Computed values

Calculations on rhombohedral Al3GaIn3N7 (R3m) with HSE06 yield a cell length a of 3.282 Å, a c of 56.94 Å, a density of 5.562 g/cm³ and a mean NN distance of 1.954 Å.

With r²SCAN, we obtain for tetragonal CsO2 (I4/mmm) (+2.4% biaxial strain in the (001) plane) a cell length a of 4.474 Å, a c of 7.228 Å, a density of 3.786 g/cm³, a mean NN distance of 1.875 Å, a shortest O–neighbor distance in the first coordination shell of 1.342 Å and a longest O bond length in the first coordination shell of 1.342 Å. When unstrained CsO2 (CaC2 type, I4/mmm) is measured, a = 6.29 Å (larger face-centred tetragonal cell). When unstrained CsO2 (tetragonal, I4/mmm) is measured, the density is 3.8 g/cm³ (X-ray density, powder X-ray diffraction).